Computed values

DFT-PBEsol run on GeHfO4 (space group P21/c) finished: lowest ω_opt(Γ) (< 0 if imaginary) = 54.01 cm-1, ⟨ε_∞⟩ = 4.825, Tr(κ_L)/3 at room temperature = 6.034 W/mK, average κ_L at room temperature (isotopically pure) = 6.074 W/mK, directionally averaged long-wavelength refractive index = 2.197
rigid-ion Morse (force field) run on zinc zirconate (space group Pnma, orthorhombic) finished: lowest ω_opt(Γ) (< 0 if imaginary) = -27.40 cm-1
PET-OMAD-S (machine-learned potential) run on NiAlGe (space group F-43m, cubic), at 4 GPa finished: lowest ω_opt(Γ) (< 0 if imaginary) = 225.6 cm-1
MACE-MPA-0 (machine-learned potential) run on copper chromium diselenide (space group R3m, rhombohedral), at 5 GPa finished: lowest ω_opt(Γ) (< 0 if imaginary) = 80.61 cm-1
CHGNet 0.3.0 (machine-learned potential) run on TaMo4 (space group I4/m, tetragonal) finished: lowest ω_opt(Γ) (< 0 if imaginary) = 53.83 cm-1
SevenNet-0 (machine-learned potential) run on Au2InO4 (space group I41/a), on the lattice of Cu2InO4 finished: lowest ω_opt(Γ) (< 0 if imaginary) = 64.76 cm-1
PET-OMat-S (machine-learned potential) run on CaNi4O8 (space group R-3m, rhombohedral) finished: lowest ω_opt(Γ) (< 0 if imaginary) = 121.8 cm-1
GFN1-xTB (tight binding) run on titanium disulfide (space group P21/c, monoclinic) finished: lowest ω_opt(Γ) (< 0 if imaginary) = 66.08 cm-1
DFT-r2SCAN run on Mn2CoSn (space group F-43m), -1.2% uniaxial strain along [111] finished: lowest ω_opt(Γ) (< 0 if imaginary) = 140.5 cm-1
DFT (LDA) run on YScF6 (space group Fm-3m, cubic) finished: lowest ω_opt(Γ) (< 0 if imaginary) = 16.19 cm-1, ⟨ε_∞⟩ = 2.124, directionally averaged long-wavelength refractive index = 1.457, double refraction (n_e − n_o) = 0.000
DFT-r2SCAN run on PbGe2Te3 (space group Cm), +1% biaxial strain in the (001) plane finished: lowest ω_opt(Γ) (< 0 if imaginary) = 46.79 cm-1
rVV10 run on NbSnS2Se2 (space group P-3m1, trigonal), -1.2% biaxial strain in the (0001) plane finished: lowest ω_opt(Γ) (< 0 if imaginary) = 29.72 cm-1
PET-OMat-S (machine-learned potential) run on FeSnF6 (space group R-3) finished: lowest ω_opt(Γ) (< 0 if imaginary) = 79.65 cm-1
AM05 run on SrVF6 (space group R-3m) finished: lowest ω_opt(Γ) (< 0 if imaginary) = -34.21 cm-1
DFT-PBEsol run on ZrTiMo (space group I4mm) finished: lowest ω_opt(Γ) (< 0 if imaginary) = 117.3 cm-1
PET-OMAD-S (machine-learned potential) run on Na3In3SeS5 (space group P31m, trigonal), at 0.5 GPa finished: lowest ω_opt(Γ) (< 0 if imaginary) = 79.92 cm-1